Simulation summary

K6MgSi8 (space group Pa-3, #205)
functional: HISS
calculated band gap by HISS: 2.76 eV
calculated excess of the least direct gap over the band gap by HISS: 0.03 eV